Computed values

crystal & space group & case & theory & result \\
\hline
Mo₄Cr₃(100) surface & I4/mmm, tetragonal & 7.5 Å slab & HSE & N(E) within ~0.2 eV of E_F 0.629 states/eV per atom \\
Nb3W & R-3m & - & r²SCAN & N(E) within ~0.2 eV of E_F 1.108 states/eV per atom; average v_F 5.711 10⁵ m/s \\
ScAu₂AgGa₂(112̄0) surface & P3̄m1, trigonal & 8.9 Å slab & r2SCAN+SOC & N(E) within ~0.2 eV of E_F 0.473 states/eV per atom \\
Pd₄Au₃ & - & film with its surfaces parallel to the (001) planes, parent-cubic {110} orientation, thickness of about 10 Å, with replacement of the outermost palladium by silver & GGA-PBEsol & N(E) within ~0.2 eV of E_F 0.433 states/eV per atom \\
WN(110) surface & Pm3̄m, cubic & 12.5 Å slab & r2SCAN+SOC & N(E) within ~0.2 eV of E_F 0.417 states/eV per atom \\
Pt2CuGa & I4/mmm & (100) surface, 7.9 Å film & GGA-PBEsol & N(E) within ~0.2 eV of E_F 0.419 states/eV per atom \\
Ru₃CuAl₂(101̄0) surface & P3̄m1, trigonal & 14.5 Å slab & r2SCAN+D3(BJ)-ATM & N(E) within ~0.2 eV of E_F 0.830 states/eV per atom \\
bcc Cr(311) surface & - & 6.4 Å slab & r²SCAN & N(E) within ~0.2 eV of E_F 1.012 states/eV per atom \\